{"formula": "SrCeAs2", "sg": "P6_3/mmc", "xc": "DFT-HSE06", "computed bandgap energy [eV]": 1.12}